Crystal, Theory, Result
"Ag2BaSnSe4(010) (I222)/InP(111)A (F-43m) interface, lattice match 2", r2SCAN+rVV10, ideal work of separation (W_sep) 0.847 J m-2; shortest nearest-neighbour distance across the interface 2.32 Å; interfacial dipole energy 0.323 eV
Ni(111) (Fm-3m)/Ta(110) (Im-3m) interface, r2SCAN+rVV10, ideal work of separation (W_sep) 5.37 J m-2; shortest nearest-neighbour distance across the interface 2.40 Å; contact potential difference 0.0610 eV